Calculated properties

| crystal | symmetry | case | functional | remark | isotropic hf interaction constant a of ⁶⁹Ga [MHz] | ⁶⁹Ga anisotropic hyperfine parameter b (A∥ = a + 2b) [MHz] |
|---|---|---|---|---|---|---|
| wurtzite GaN | P63mc | interstitial H next to interstitial N, charge +1, spin 1/2, about C1 symmetry, nucleus: Ga with 4 N at 1.90 to 1.94 Å, 1.92 Å from the atom with the most spin | r2SCAN on HSE06 geometries | the isotropic part lacks core polarization; in a test radical the isotropic part was over 25% off the all-electron value | -61.5 | -2.12 |
| monoclinic gallium oxide | - | carbon at the oxygen position next to fluorine at the oxygen position, charge 0, spin 1/2, on the O site with 3 Ga at a mean 1.91 Å and the O site with 3 Ga at a mean 1.87 Å, about C1 symmetry, nucleus: Ga with 1 C at 1.88 Å and 3 O at 1.92 to 1.99 Å, 1.88 Å from the atom with the most spin | HSE | this charge is never the stable one; the isotropic part lacks core polarization | -248 | 7.37 |
| InGaZnO4 (IGZO) | P2/m, #10 | nitrogen at the oxygen position next to silicon at the gallium position, Ga and Zn ordered in rows, charge +1, spin 1/2, on the O site with 2 Ga and 2 Zn at a mean 2.03 Å, about C1 symmetry, nucleus: Ga with 4 O at 1.86 to 2.15 Å and 1 N at 1.99 Å, 1.99 Å from the atom with the most spin | r2SCAN on HSE06 geometries | the isotropic part lacks core polarization; in a test radical the isotropic part was over 25% off the all-electron value | -103 | -2.00 |
| zinc-blende gallium arsenide | F-43m, #216 | nitrogen at an interstitial site, charge 0, spin 1/2, about C2v symmetry, nucleus: Ga with 4 As at 2.43 to 2.45 Å, 5.8 Å from the atom with the most spin, mean of 4 alike | HSE | the isotropic part lacks core polarization | 21.4 | 2.53 |